Simulation summary

At the LAK on r2SCAN geometries level, an O atom (bonded to 4 Zn at 1.90 to 2.06 Å) in amorphous gallium zinc oxide with an atomic Ga:Zn ratio of 1:5 (non-defective cell, melt-quench realization 5) (remark: such values missed their lab check; a learned potential made the glass) shows a ¹⁷O quadrupole coupling constant (C_Q) of 2.86 MHz.

According to HSE06 on r2SCAN geometries, an O atom (bonded to 1 In, 1 Ga and 1 Zn; to 1 In, 1 Ga and 2 Zn without the defect; 2.25 Å from the defect) at an O vacancy (charge +2; the missing O was bonded to 1 In, 1 Ga and 2 Zn; nearest metals Zn at 1.5 Å, Ga at 2.3 Å, In at 2.4 Å, Ga at 3.2 Å and Zn at 3.3 Å) in reduced-density amorphous InGaZnO<sub>4</sub> (ρ = 5.53 g cm⁻³) (remark: such values missed their lab check; a learned potential made the glass) has a ¹⁷O quadrupole coupling constant (C_Q) of 4.09 MHz.

At the HSE06 level, a near-interface V_N in a pseudomorphic Al<sub>0.5</sub>Ga<sub>0.5</sub>N/GaN(0001) heterostructure (6.1 Å inside Al<sub>0.5</sub>Ga<sub>0.5</sub>N, measured from interface 1 with the Ga-polar (0001) face of GaN, bonded to 2 Al and 2 Ga) (remark: one site in one model; one charge is only metastable; this method missed its lab check) shows a (+1/0) charge transition level above the VBM of GaN of 3.30 eV, a distance below the GaN CBM of the Fermi level at which charge states +1 and 0 have equal formation energy of -0.08 eV, a (+1/0) charge transition level above the VBM of Al<sub>0.5</sub>Ga<sub>0.5</sub>N of 3.53 eV, a distance below the Al<sub>0.5</sub>Ga<sub>0.5</sub>N CBM of the Fermi level at which charge states +1 and 0 have equal formation energy of 0.62 eV, a (0/-1) charge transition level above the VBM of GaN of 3.56 eV and a distance below the GaN CBM of the Fermi level at which charge states 0 and -1 have equal formation energy of -0.35 eV.

At the r2SCAN on HSE06 geometries level, Mg on B's site next to O on N's site in h-BN (P63/mmc) (at the measured lattice, charge +1, spin 1/2, about Cs symmetry, nucleus: Mg with 1 O at 1.95 Å and 3 N at 1.95 to 2.12 Å, part of the defect, 1.95 Å from the atom with the most spin) (remark: the isotropic part lacks core polarization) shows a ²⁵Mg isotropic hyperfine coupling constant of 8.08 MHz and a b(²⁵Mg) = (A∥ − a)/2 of -0.59 MHz.

At the optB88-vdW on rev-vdW-DF2 geometries level, an ordered monolayer of the phosphonic acid C18H39O3P (R-PO(OH)2 → RPO3H* + ½ H2, R = octadecyl) on clean RuAl(110) surface (remark: this kind of calculation missed its lab check; r2SCAN+rVV10's magnetism here may be an artefact) shows an energetically most favourable coverage on a per-molecule basis, of 3.19 and 3.99 of 3.19 molecules/nm².

At the RPBE//rev-vdW-DF2 level, the CH<sub>3</sub>CHCH* → CH<sub>3</sub>CCH* + H* step on Al-terminated D0₂₃-ZrAl<sub>3</sub>(110) (remark: not checked against measurements) shows a reaction energy with each species adsorbed separately of 0.28 eV.

At the RPBE on rescaled PBEsol geometries level, an isolated 2.94 nm thick (100) slab of cubic Co (cobalt metal) (Fm-3m, #225) (thickness of 17 atomic planes) (remark: not checked against measurements) shows an energy per atom relative to the bulk crystal at 0 K of 0.101 eV atom⁻¹ and an energy relative to bulk, normalised to the nominal surface area (T = 0 K) of 2.19 J m⁻².

According to HSE06, a pair made of Al-site Ge and O-site C in alpha-aluminum(III) oxide (R-3c, #167) (most favourable atomic arrangement for each defect charge) (remark: the supercell may bias an open shell's anisotropy; not checked against measurements) has a (+1/0) charge transition level above the VBM at -1.5% hydrostatic volume change of 2.747 eV, a (+1/0) charge transition level above the VBM at +1.5% hydrostatic volume change of 2.739 eV, a Fermi level above E<sub>V</sub> at which the stable charge state changes between +1 and 0, with -2% biaxial strain in the (001) plane of 2.774 eV, a Fermi level above E<sub>V</sub> at which the stable charge state changes between +1 and 0, with +2% biaxial strain in the (001) plane of 2.519 eV, a thermodynamic transition level (+1/0) relative to the valence band maximum, uniaxial stress along [100] giving -1% strain, energetically preferred orientation of 2.745 eV and a thermodynamic transition level (+1/0) relative to the valence band maximum, uniaxial stress along [100] giving +1% strain, energetically preferred orientation of 2.697 eV.

At the LAK on r2SCAN geometries level, an O atom (bonded to 2 In and 1 Ga; to 2 In and 2 Ga without the defect; 2.83 Å from the defect) at interstitial H (charge +1; as a hydroxyl; nearest metals In at 2.5 Å, In at 2.6 Å, In at 2.8 Å, Ga at 2.9 Å and In at 3.0 Å) in amorphous In-Ga oxide (In:Ga = 2:1) (remark: such values missed their lab check; a learned potential made the glass; includes a lasting rearrangement of the glass) shows a ¹⁷O quadrupole coupling constant (C_Q) of 5.38 MHz.

According to r2SCAN, interstitial H at the full screw dislocation core in cubic SiC (carborundum) (F-43m, #216) (Burgers vector 1/2⟨110⟩, line along ⟨110⟩, core structure: glide set, reconstructed with a double period, one defect per 12.3 Å of line) has a nearest-neighbour distance of H in the bulk, charge state +1 of 1.11 Å and a net charge on the hydrogen atom from Löwdin population analysis, for the bulk defect with total charge +1 of 0.27 e.

At the rev-vdW-DF2 level, Co_5 on clean rutile TiO<sub>2</sub>(110) (unreacted on the surface) (remark: the same calculation in r2SCAN+rVV10 missed its lab check; another search's cluster is lower in this method; depends on the slab's thickness) shows a relative energy of the upright or heaped isomer with respect to the flat-lying isomer of -0.84 eV.

At the r2SCAN ΔSCF level, an O atom (of a hydroxyl; neighbours Zn at 2.01 Å (which has 4 O), In at 2.27 Å (5 O), In at 2.62 Å (7 O); H at 0.970 Å; 0.97 Å from the defect) at interstitial H (charge +1; as a hydroxyl; nearest metals Zn at 2.4 Å, In at 2.7 Å, In at 2.8 Å, Zn at 2.9 Å and Ga at 3.2 Å) in a-InGaZnO (In:Ga:Zn = 1:4:1) (remark: a learned potential made the glass; without the cell's charged background, about 0.2 eV higher per unit of positive charge) shows a ΔBE(O 1s) relative to the O mean in the defect-free film of 1.83 eV.

At the HSE06 level, an extra hydrogen atom in an interstitial position near the SiO<sub>2</sub>/SiC(1-100) boundary (4H polytype) (located 5.6 Å inside the amorphous SiO<sub>2</sub> layer from interface 2, coordinated by 1 O at charge +1 and by 1 O at charge -1, Fermi level set to the 4H-SiC VBM, chemical potential from the H<sub>2</sub> molecule) (remark: one site in one model; includes a wider rearrangement of the stack; its rebonding leaves an atom further out short of a bond; involves a charge that breaks a bond of the interface's own; the H stays a proton, with its electrons on the stack's own atoms; not converged with the cell's size; its depth differs with its charge; not checked against measurements) shows a formation energy of the defect with charge q = -1 of 1.80 eV.

At the LAK on r2SCAN geometries level, an O atom (bonded to 3 In and 1 Ga; 3.77 Å from the defect) at an O vacancy holding one H (charge -1; as H on metal; the missing O was bonded to 1 In and 2 Ga; nearest metals Ga at 1.6 Å, Ga at 1.6 Å, In at 2.3 Å, In at 3.4 Å and Ga at 3.6 Å) in amorphous indium gallium oxide with an atomic In:Ga ratio of 1:1 (remark: such values missed their lab check; a learned potential made the glass; metals trap two of the electrons, and in HSE06 such forms are almost never as stable as charge +1) shows a ¹⁷O quadrupole coupling constant (C_Q) of -2.09 MHz.

According to LAK on r2SCAN geometries, anatase TiO<sub>2</sub> (I41/amd) doped with Cl on 0.781% of the O sites (4.6×10²⁰ cm⁻³) (neutral dopant array, unrelaxed cell (undoped r2SCAN lattice), site symmetry m, SOC off) (remark: the same calculation in HSE06 missed its lab check; another form is close in energy, and other methods may prefer it) has a calculated doping-induced band gap change between the host-like band edges of 0.052 eV.

According to r2SCAN+rVV10, a short-circuited capacitor of tetragonal P4mm BaTiO<sub>3</sub> (001) between a SrO-terminated SrRuO<sub>3</sub>(001) bottom electrode and an Au(001) top electrode (17 cation planes thick, ending in TiO2, cubic perovskite SrRuO3 and fcc Au strained to fit the film, abrupt single-domain model, polarized away from the top interface, at the interface that the polarization points toward) (remark: not checked against measurements) has a density of atomic contacts across the interface between film-side Ti and electrode-side Sr of 25.4 per nm², a minimum distance between Ti in the film and Sr in the electrode of 3.41 Å, a mean separation of film Ti and electrode Sr atoms in contact across the interface of 3.41 Å, a density of atomic contacts across the interface between film-side Ba and electrode-side Sr of 6.4 per nm², a minimum distance between Ba in the film and Sr in the electrode of 3.99 Å and a mean separation of film Ba and electrode Sr atoms in contact across the interface of 3.99 Å.

According to RPBE//rev-vdW-DF2, CH3 adsorbed on Ni-terminated δ-Ni2Si(100) (axes b < a < c) precovered with 7.6 CH3 per nm² (surface cell area 1.05 nm²) (remark: the same calculation in rev-vdW-DF2 missed its lab check on clean surfaces; the layer rearranges into a higher form than its reference, and a lower one may exist; the search may have missed a lower arrangement of the layer) has an E<sub>ads</sub> (negative if bound) of -0.04 eV and a coverage-induced change in adsorption energy from the clean surface (positive if weaker) of 1.60 eV.

According to transition-state theory on rev-vdW-DF2//r2SCAN+rVV10, the etch step (*N)2SiF2 + HF(g) → (*N)SiF3 + *NH (HF breaking the Si-N back bond; once the site has reacted with 1 HF) on a-Si<sub>3</sub>N<sub>4</sub> (NH<sub>2</sub> areal density = 4.3 nm⁻², NH areal density = 4.3 nm⁻²) (Si site with initial bond lengths Si-F 1.59, 1.61 Å and Si-N 1.73, 1.75 Å, breaking the 1.73 Å bond, 1.16 nm² cell) (remark: r2SCAN+rVV10 missed its lab check on barriers; a proton is already shared or passed in the adsorbed state; its edge-sharing tetrahedra may be unusually reactive; one patch of a glass that a learned potential made; one site of one small amorphous model; the surface is metastable, as it has a lower form) has a log₁₀ of the surface reaction rate constant k (s⁻¹) from the adsorbed state at 25 °C of -11.1, a log₁₀ of the surface reaction rate constant k (s⁻¹) from the adsorbed state at 250 °C of -0.7 and a log₁₀ of the surface reaction rate constant k (s⁻¹) from the adsorbed state at 600 °C of 4.8.

According to r2SCAN-D4/SMD//B3LYP-D4, the aqueous cleavage of the Hf-O bond of Hf(OH)3-OAl(OH)2(H2O) (a cluster model of doped or mixed HfO2) by HF2⁻ (3 further explicit waters, etchant at 1 mol/L, a path on which the metal first binds the new group) (remark: this method missed its lab check; the change with temperature is unreliable; the metal has fewer neighbors than in many solids, so may react far more easily than its film; the metal may hold too few waters; ωB97M-V's barriers on metals are below measured ones; forms with a further bridge, which can be much lower, were left out) has a log10(k<sub>Eyring</sub>/s⁻¹) per bond at 80 °C with 1 mol/L etchant of 7.0.

According to PBEsol, the band of the O-H stretch of OH bonded to Hf and Si (one mode per cell) at the reacting site after the step O-Hf(OMe)3* + H2O → O-Hf(OH)(OMe)2* + MeOH (earlier: Hf(OMe)4 monomer binds at O-H and loses OMe as MeOH) on α-cristobalite SiO2(101) with 4.9 single silanols per nm² (1.6 nm² cell) (remark: the product may have lower forms) has an average length of the stretching bonds of 0.983 Å.

At the r2SCAN level, Pb-doped 3C-SiC (F-43m) with 6.25% of the C sites substituted (3.0×10²¹ cm⁻³) (periodically doped with neutral impurities, r2SCAN cell parameters from before doping, excluding SOC) (remark: not checked against measurements; the doped cell is a semimetal; the conduction band edge is ill-defined) shows an energy shift on doping of the lowest component of the split conduction band minimum of -0.887 eV, a spectral weight of the lowest CBM-derived level of 29 %, a dopant-induced shift of the second-lowest CBM sublevel of 0.280 eV and a spectral weight of the second-lowest sublevel of the split CBM of 62 %.

At the optB88-vdW//rev-vdW-DF2 level, AlH(CH<sub>3</sub>)<sub>2</sub>(ads) → AlH(CH<sub>3</sub>)(ads) + CH<sub>3</sub>(ads) on θ-CuAl<sub>2</sub>(001) (Al-terminated, Cl precoverage 9.6 nm⁻²) (surface cell area 1.46 nm²) (remark: the same calculation in rev-vdW-DF2 missed its lab check on clean surfaces' barriers; the layer has a lower arrangement that the search missed; the barrier may be too high, as the path starts above the reactants' lowest state; the surface itself rearranges; the layer rearranges into a higher form than its reference, and a lower one may exist; may include a further rebuilding of the surface; any barrier to entering the layer is left out) shows a transition-state level on the energy profile, with the gas-phase reactant as zero of -0.14 eV.

According to r2SCAN on HSE06 geometries, a pair made of Hf-site La and Hf-site La in zircon-type hafnium(IV) silicate (charge 0, spin 1, about C1 symmetry, nucleus: La with 8 O at 2.26 to 2.48 Å, part of the defect, 4.83 Å from the atom with the most spin) (remark: the defect's images may have set the spin's place) has a Voronoi atomic spin population ρ of 0.017 electrons.

According to HSE06 on r2SCAN geometries, a Ga atom (with a share of the trapped electrons; neighbours O at 1.89, 1.91 and 2.00 Å; nearest metal Ga at 2.46 Å; 2.48 Å from the defect) at interstitial H (charge -1; as a hydroxyl; nearest metals Ga at 2.5 Å, Ga at 2.6 Å, Ga at 3.1 Å, Ga at 3.1 Å and Ga at 3.2 Å) in amorphous Ga2O3 (remark: such values missed their lab check; a learned potential made the glass; metals trap two of the electrons; includes a lasting rearrangement of the glass) has a ⁷¹Ga quadrupole coupling C_Q (eQV_zz/h) of 31.8 MHz and an electric field gradient asymmetry parameter of 0.52.